Within r²SCAN, double perovskite strontium yttrium ruthenate is found to have a distance between the nearest ruthenium and oxygen atoms of 1.96 Å, a distance between the nearest yttrium and oxygen atoms of 2.22 Å and a distance between the nearest strontium and oxygen atoms of 2.53 Å.
Within r²SCAN, silver thiophosphate in Pmn21, #31 is found to have a distance between the nearest phosphorus and sulfur atoms of 2.05 Å and a distance between the nearest silver and sulfur atoms of 2.52 Å.
Within r²SCAN, CaCuP in P63/mmc is found to have a distance between the nearest copper and phosphorus atoms of 2.32 Å and a distance between the nearest calcium and copper atoms of 3.04 Å.
zincblende gallium phosphide was studied in r²SCAN, where its distance between the nearest gallium and phosphorus atoms equals 2.36 Å.